Formula  Space group  System  Functional  Remark  Result
TiSnSe2Te2  P2/m  neutral Sn-on-Ti antisite, 24-atom cell  LDA  -  DOS within ~0.4 eV of E$_{F}$ 0.470 states/eV per atom
K2H6CoP2O8  C2/m  N substituting for O (2-fold site), 1 in 16  r²SCAN+rVV10  -  substitution energy E$_{sub}$ 3.35 eV
W3Cr  Fm-3m  (110) surface, 4.4 Å film  PBEsol+DMFT  -  largest local d moment surviving at long times in the paramagnet 0.287 Bohr magnetons; max. instantaneous d moment 2.008 Bohr magnetons; quasiparticle mass enhancement 1/Z 1.095
VMo7  P4/mmm  Cr substituting for V, 1 in 4  PBEsol  -  DOS within ~0.4 eV of E$_{F}$ 0.606 states/eV per atom
rhombohedral CaCu$_{4}$P$_{2}$  R$\bar{3}$m  oxygen substituting for phosphorus, 1 out of 8  r²SCAN+rVV10  -  DOS within ~0.4 eV of E$_{F}$ 0.197 states/eV per atom
cubic Ca$_{2}$FN  Fd$\bar{3}$m  (001) surface plane, t$_{film}$ = 7.4 Å  PBEsol  -  ionisation energy 2.94 eV
monoclinic BeHg$_{3}$Te$_{6}$Zn$_{2}$  Cm  neutral zinc vacancy (site 1 of 2), 36 atoms per supercell  r2SCAN  -  mean outward displacement of first-shell atoms from the defect site -0.072 Å; max. displacement of host atoms 0.214 Å
orthorhombic IrO$_{8}$Ti$_{2}$W  Cmm2  neutral oxygen vacancy (site 3 of 4), 24-atom supercell, elemental reference states  SCAN+rVV10  doubtful: it includes the strain energy of another functional's geometry  E$_{f}$ 4.67 eV
cubic AgAl$_{2}$Ni  Fm$\bar{3}$m  -  WC  doubtful: it includes the strain energy of another functional's geometry  formation energy referenced to the Pm$\bar{3}$m phases of NiAl and AgAl 42.26 meV per atom
trigonal Hf$_{3}$Se$_{4}$Te$_{2}$  P3m1  neutral tellurium vacancy (site 2 of 2), 36 atoms per supercell  r2SCAN  -  DOS within ~0.4 eV of E$_{F}$ 0.249 states/eV per atom
cubic LaOs$_{4}$Y  F$\bar{4}$3m  -  MS-B86bl  -  DOS within ~0.4 eV of E$_{F}$ 1.106 states/eV per atom
Ag8Cu  -  (100) film, about 9 Å thick ({731} on the underlying cubic axes)  HSE06  -  calculated bandgap energy 0.00 eV